Task: estimate the DFT (PBEsol) result for Ag3AsSe3 [R3c].
Answer: hole mass (harmonic mean over directions) 0.342 m_e